Calculated properties

Within r2SCAN, La4VOSe6 [P63mc] is found to have an effective mass of electrons of 4.50 m_e. Li2PrCoH8 [P-3m1] was studied in r2SCAN, where its effective mass of electrons equals 0.66 m_e. Ag3BiSb2S6 [P-1] was studied in r2SCAN, where its effective mass of electrons equals 0.65 m_e. C6H4BO2Cl [C2/c] was studied in r2SCAN+rVV10, where its effective mass of electrons equals 2.00 m_e. Within r2SCAN+rVV10, C18H16ClNO [P21] is found to have an effective mass of electrons of 2.40 m_e. MgRu2O8 [P1] was studied in r2SCAN+rVV10, where its effective mass of electrons equals 5.20 m_e. Within r2SCAN+rVV10, RbTlHgBr4 [P21/m] is found to have an effective mass of electrons of 1.30 m_e. Within r2SCAN, TlAgCaF6 [P42nm] is found to have an effective mass of electrons of 0.67 m_e. C14H8S2 [P21/c] was studied in r2SCAN+rVV10, where its effective mass of electrons equals 2.80 m_e. Within r2SCAN+rVV10, MgCdTe2 [P3m1] is found to have an effective mass of electrons of 0.15 m_e. Within r2SCAN+rVV10, Ca2PaScBi4 [P2/m] is found to have an effective mass of electrons of 0.98 m_e. Er6CoBr10 [P-1] was studied in r2SCAN+rVV10, where its effective mass of electrons equals 7.50 m_e. Rb2KAu3Sb2 [R-3m] was studied in r2SCAN+rVV10, where its effective mass of electrons equals 0.31 m_e. Within r2SCAN+rVV10, Y2GeBr2 [P-3m1] is found to have an effective mass of electrons of 0.33 m_e. TlGdSeS [R3m] was studied in r2SCAN+rVV10, where its effective mass of electrons equals 1.50 m_e. Ba3O2S [P-3m1] was studied in r2SCAN, where its effective mass of electrons equals 0.50 m_e. Bi3FeCr2O12 [C2/c] was studied in r2SCAN+U, where its effective mass of electrons equals 4.10 m_e. Within r2SCAN+rVV10, C38H30N2O2 [P-1] is found to have an effective mass of electrons of 14.00 m_e. Mg6FeO8 [Fm-3m] was studied in r2SCAN+U, where its effective mass of electrons equals 1.30 m_e. Within r2SCAN, CaAg2MgF6 [P21/c] is found to have an effective mass of electrons of 0.53 m_e. Y2MnSnO6 [R3] was studied in r2SCAN+U, where its effective mass of electrons equals 0.46 m_e. Within r2SCAN+rVV10, Fr4PoS [P4/mmm] is found to have an effective mass of electrons of 0.27 m_e. Fe2PoCl8 [C2/m] was studied in r2SCAN+U+rVV10, where its effective mass of electrons equals 1.60 m_e. Gd6MgSi2S14 [P3] was studied in r2SCAN, where its effective mass of electrons equals 1.60 m_e. Within r2SCAN, calcium zinc arsenate hydroxide [P212121] is found to have an effective mass of electrons of 0.43 m_e. erbium trichloride [C2/m] was studied in r2SCAN+rVV10, where its effective mass of electrons equals 1.30 m_e. Li4CrOsO6 [C2] was studied in r2SCAN+U, where its effective mass of electrons equals 7.60 m_e. Within r2SCAN, RbLiHo2O4 [Cmcm] is found to have an effective mass of electrons of 0.73 m_e. SrSi2B2O8 [Pnma] was studied in r2SCAN, where its effective mass of electrons equals 0.53 m_e. Within r2SCAN+rVV10, KNaHg2Br6 [R-3] is found to have an effective mass of electrons of 0.55 m_e. Within r2SCAN+rVV10, C8H6O5Pb [P21/c] is found to have an effective mass of electrons of 2.20 m_e. lithium metaniobate [P21/c] was studied in r2SCAN, where its effective mass of electrons equals 7.60 m_e.